First-principles data

Within r2SCAN, Na2GeO3 [Cmc21] (remark: signs depend on the cell's orientation) is found to have a linear EO (Pockels) coefficient r33 of -1.01 pm/V, a linear EO (Pockels) coefficient r13 of -0.37 pm/V, a linear EO (Pockels) coefficient r23 of -0.18 pm/V, a linear EO (Pockels) coefficient r51 of -0.13 pm/V and a linear EO (Pockels) coefficient r42 of 0.09 pm/V.